Calculated properties

Cs₆O₂ClBr (Cmmm); PBEsol; K0 18 GPa
cementite-type Cr₃C; r²SCAN; density of electronic states g(E) within roughly 0.4 eV on either side of the Fermi level 0.765 states/eV per atom; Hill-averaged shear modulus GH 156.3 GPa; Hill Young's modulus EH 401.4 GPa; Poisson's ratio (Voigt–Reuss–Hill average) 0.284; polycrystalline longitudinal elastic wave velocity vl 8.427 km/s; S-wave velocity of the polycrystalline material 4.627 km/s
Ni₂RuTi₂Si₅ (P4/mmm); PET-OMat-S (machine-learned potential); E_form -0.43 eV atom⁻¹
SrAg2S2 (P-3m1); TPSS; computed Eg (direct) 0.861 eV